Simulation summary

Crystal, Space group, System, Functional, Remark, Substitution energy [eV]
Hf3Zr3In, P63/m, "Sc substituting for Zr, 1 in 12", PET-MAD-S 1.6 (machine-learned potential), -, -0.01
V2Nb2C3, "R3m, #160", "substitutional B impurity at the C site (site 1 of 3), sublattice concentration 1/12", PBEsol, -, 0.47
In9Ir2Ba, "P6/mmm, #191", "substitutional Ru impurity at the Ir site, sublattice concentration 1/4", BLYP, doubtful: it includes the strain energy of another functional's geometry, 0.20
ZnSbI, "C2/c, #15", "substitutional In impurity at the Zn site, sublattice concentration 1/10", MS-B86bl, doubtful: it includes the strain energy of another functional's geometry, 0.83
CdP2 (cadmium diphosphide), "Pna2_1, #33", "substitutional B impurity at the P site (site 2 of 2), sublattice concentration 1/16", r2SCAN+rVV10, -, 1.91
InCu2BaS4, "I-42m, #121", "substitutional Al impurity at the In site, sublattice concentration 1/4", BEEF-vdW, doubtful: it includes the strain energy of another functional's geometry, -1.45
SrCa8Sb6, R-3, "Se substituting for Sb, 1 in 12", r2SCAN, doubtful: it relaxed to a cell whose proportions differ from the given one's by over 8%, -0.66
Al3AgAs2Te2, "P-4m2, #115", "substitutional Zn impurity at the Ag site, sublattice concentration 1/4", PET-OMat-S+D3(BJ) (machine-learned potential), -, 0.00
TiGeO4, "P2_12_12, #18", "substitutional Sb impurity at the Ge site, sublattice concentration 1/8", HSE06, "doubtful: the run may have ended in a false, metastable or unconverged electronic or spin state", 2.10
In5CuNi6, "P-6m2, #187", "substitutional Pd impurity at the Ni site, sublattice concentration 1/18", BEEF-vdW, doubtful: it includes the strain energy of another functional's geometry, -0.39
Al3N2As, "P6_3mc, #186", "substitutional Zn impurity at the Al site (next to 4 N), sublattice concentration 1/24", PBEsol, -, 0.67
ZrSSe, "P6_3mc, #186", "substitutional Bi impurity at the S site, sublattice concentration 1/8", PET-OMat-S+D3(BJ) (machine-learned potential), -, 3.12